Computed values

Crystal & Space group & System & Theory & Remark & Configurational energy relative to the ordered P-3m1 structure containing 33% unlike pairs [meV per atom] \\
\hline
Ti2CN & P3m1 & - & PET-OMat-S (machine-learned potential) & - & -2.281 \\
Sn3SeTe2 & P-3m1 & P-3m1 configuration, 17% heteroatomic pairs & SOGGA & - & 1.342 \\
BaSn2Te3 & P-3m1 & P-3m1 configuration, 17% heteroatomic pairs & vdW-DF3-opt1 & doubtful: it includes the strain energy of another functional's geometry & -12.70 \\